r2SCAN+rVV10 predicts that La$_3$Au$_3$As$_2$PH$_3$ [R3] has a mixing energy relative to LaAuAsH and LaAuPH in the P3m1 structure of -2.990 meV atom⁻¹.